First-principles data

We ran HSE06 on a substitutional Sn impurity at the Ge site (Sn<sub>Ge</sub>) (site 2 of 3) in Ge<sub>3</sub>Zr<sub>2</sub>TiO<sub>9</sub> [P3] (1 in 9) and found that its calculated widest gap near the Fermi level is 3.680 eV and its calculated gap between filled and empty levels is 3.680 eV.